BaCr<sub>2</sub>S<sub>4</sub> (Pmmn, orthorhombic) by r2SCAN → vibrational free energy (50 K) 41 meV/atom, vibrational free energy (100 K) 38 meV/atom, vibrational free energy (200 K) 24 meV/atom, vibrational free energy (298 K) 0.0 meV/atom, vibrational free energy (600 K) -114 meV/atom, vibrational free energy (1000 K) -324 meV/atom
beta′-AgZn (Pm-3m) by r2SCAN → rms displacement along one axis at 0 K (Ag) 0.045 Å, rms displacement along one axis at 0 K (Zn) 0.051 Å
Mg<sub>5</sub>Te<sub>4</sub>Se (P3m1, trigonal) by r2SCAN+rVV10 → theoretical band gap 2.44 eV
orthorhombic Ba<sub>2</sub>SiO<sub>4</sub> by r2SCAN → band edge's slope at 300 K (conduction edge at a fixed lattice) -0.39 meV/K, band edge's zero point shift (conduction edge at a fixed lattice) -174 meV, band edge's shift at 300 K (conduction edge at a fixed lattice) -243 meV
LuCuO<sub>2</sub> (R-3m, rhombohedral) by r2SCAN → rms displacement along one axis at 0 K (Lu) 0.032 Å, rms displacement along one axis at 0 K (Cu) 0.051 Å, rms displacement along one axis at 0 K (O) 0.053 Å
Nd2O2Te (I4/mmm), at 300 K by r2SCAN → median speed (heat carriers along the worst direction) 1.8 km/s, median lifetime (heat carriers along the worst direction) 16 ps
Ca2V3O8 (C2/m), at 300 K by r2SCAN+U → lattice thermal conductivity 5.8 W/(m K), isotopically pure lattice thermal conductivity 5.8 W/(m K), lattice thermal conductivity in 100 nm grains 4.1 W/(m K), lattice thermal diffusivity 2.2 mm²/s, isochoric heat capacity 2.59 MJ/(m³ K), heat capacity weighted anharmonic linewidth percent of frequency 3.5
BiMnSe<sub>2</sub>I (C2/m, monoclinic), at T = 300 K by r2SCAN+rVV10 → lattice thermal conductivity within one 100 nm grain (a) 0.61 W/(m K), lattice thermal conductivity within one 100 nm grain (b) 1.2 W/(m K), lattice thermal conductivity within one 100 nm grain (c) 0.61 W/(m K)